When antisite Se on the Zn sublattice in ordered Cd₀.₂₅Zn₀.₇₅Se [Amm2] (on the 4e position, fractional coordinates 0.5, 0.25, 0.25) is calculated with r2SCAN+rVV10 with HSE06 band edges (remark: further charges may be stable), the unpaired electrons (charge +2) is 0.00, the unpaired electrons (charge +1) is 1, the unpaired electrons (charge 0) is 0.00 and the unpaired electrons (charge -2) is 0.00.
When the (110) surface of BaSrCa2S4 [Imma] (ending in BaSrCa2S4 over BaSrCa2S4, from the bulk band edges) is calculated with r2SCAN+rVV10, the ionization potential is 4.8 eV.